First-principles data

Calculations on CsLi2TaS4 (No. 40) (gap: HSE06) with the Bethe-Salpeter equation (on r2SCAN's bands) yield an E_b^BSE (lowest singlet exciton) of 1.469 eV, an energy of the first bright exciton relative to the lowest singlet exciton of 213 meV, a total oscillator strength f_tot of the first bright exciton of 0.13 per nm³, a f_osc (first bright exciton, optimal polarization) of 0.4 per nm³ and a singlet–triplet exchange splitting of the lowest exciton of 179.0 meV.
Calculations on La2PtH3O2 (No. 12) with r2SCAN yield a crystal density of 7.62 g cm⁻³ and a cohesive energy of the solid of 5.23 eV per atom.
With r2SCAN+rVV10, we obtain for KAu2P3 (No. 15) a formation enthalpy of -0.34 eV per atom.
Calculations on Rb2SeCl2F4 (No. 139) with r2SCAN yield a crystal density of 2.89 g cm⁻³, a decomposition energy (negative if stable) of 43 meV atom⁻¹ and a cohesive energy of the solid of 3.15 eV per atom.
With r2SCAN, we obtain for LiPdAs (No. 194) a crystal density of 6.88 g cm⁻³, a decomposition energy (negative if stable) of 57 meV atom⁻¹, a cohesive energy of the solid of 3.41 eV per atom and a total density of states (TDOS) at E_F of 0.37 per eV per atom.
Calculations on CuNbI2Cl6 (No. 8) with r2SCAN+rVV10 yield a calculated band-gap energy of 0.80 eV.
With PBE, we obtain for VFeB (No. 189) (spin-restricted) a crystal density of 6.87 g cm⁻³, a cohesive energy of the solid of 6.08 eV per atom and a total density of states (TDOS) at E_F of 0.98 per eV per atom.
With r2SCAN, we obtain for Ca5Ti3F16 (No. 22) a cell volume per atom of 12.6 Å3/atom.
Calculations on K2CrVCl6 (No. 87) with r2SCAN+U yield a formation enthalpy of -1.78 eV per atom.
Calculations on K4VBr6 (No. 229) with r2SCAN+U+rVV10 yield a crystal density of 2.95 g cm⁻³ and a decomposition energy (negative if stable) of 52 meV atom⁻¹.
Calculations on TlGa2F7 (No. 139) with r2SCAN yield a crystal density of 6.42 g cm⁻³, a decomposition energy (negative if stable) of 211 meV atom⁻¹ and a cohesive energy of the solid of 3.89 eV per atom.
With r2SCAN+U+rVV10, we obtain for Rb2AgCoCl6 (No. 123) a calculated band-gap energy of 0.00 eV.